DFT results

Calculations on LaAuAl3Ga3 (space group P4mm) with r2SCAN-L yield an electronic DOS in a window of about ±0.4 eV centered on the Fermi energy of 0.263 states/eV per atom.

Calculations on Au replacing Zn (AuZn) (next to 4 Ca and 4 Sr) in ordered Sr₀.₅Ca₁.₅Zn (space group P4mm) (1 in 8) with DFT-r2SCAN yield an electronic DOS in a window of about ±0.4 eV centered on the Fermi energy of 0.784 states/eV per atom.

Calculations on Cu₂Al₅ (space group R3̄m) with MS-PBEl yield an electronic DOS in a window of about ±0.4 eV centered on the Fermi energy of 0.337 states/eV per atom.

With HISS, we obtain for Mg2Al3B10 (space group P6/mmm) an electronic DOS in a window of about ±0.4 eV centered on the Fermi energy of 0.071 states/eV per atom, a VRH shear modulus G of 134.8 GPa, a Hill-averaged Young's modulus of 327.5 GPa, an elastic constant C11 of 619.0 GPa, an elastic constant C12 of 90.35 GPa and an elastic constant C13 of -25.40 GPa.

Calculations on HfTa₅Ag₂ (space group P4̄m2) with DFT-r2SCAN yield an electronic DOS in a window of about ±0.4 eV centered on the Fermi energy of 0.959 states/eV per atom and an alloy formation enthalpy from the Pm3̄n parent compounds Ta₃Ag and Hf₃Ag of -5.350 meV atom⁻¹.

Calculations on a neutral Mg-on-Ba antisite (13-fold site) in Ba4MgIn (space group P4/mmm) (24-atom cell) with WC yield an electronic DOS in a window of about ±0.4 eV centered on the Fermi energy of 0.948 states/eV per atom.

Calculations on Ti₃Sn (space group Pm3̄m) with PBEsol+SOC yield an electronic DOS in a window of about ±0.4 eV centered on the Fermi energy of 1.465 states/eV per atom.

Calculations on a neutral Sc-site vacancy (VSc) (next to 1 Al, 7 Mg and 6 Sc) in Mg₅Sc₆Al (space group Cmmm) (36-atom cell) with DFT (LDA) yield an electronic DOS in a window of about ±0.4 eV centered on the Fermi energy of 1.027 states/eV per atom.

With r2SCAN+D3(BJ), we obtain for BaGa₄ (space group I4/mmm) (remark: doubtful) an electronic DOS in a window of about ±0.4 eV centered on the Fermi energy of 0.236 states/eV per atom.

Calculations on K replacing Ba (KBa) in Ba₃Nb₄O₁₂ (space group Im3̄m) (1 in 6) with BEEF-vdW yield an electronic DOS in a window of about ±0.4 eV centered on the Fermi energy of 0.167 states/eV per atom.

With DFT-r2SCAN, we obtain for Fe substituting for Al in TaCo2Al (space group Fm-3m) (1 in 8) an electronic DOS in a window of about ±0.4 eV centered on the Fermi energy of 0.220 states/eV per atom, a spin polarization near the Fermi level of 90.65 %, a net spin magnetisation per cell of 21 μ_B and a maximum local spin moment of 3.280 μ_B.

Calculations on Mo replacing Nb (MoNb) in eta-carbide Nb₃Cr₃C (1 in 12) with DFT-r2SCAN yield an electronic DOS in a window of about ±0.4 eV centered on the Fermi energy of 0.766 states/eV per atom.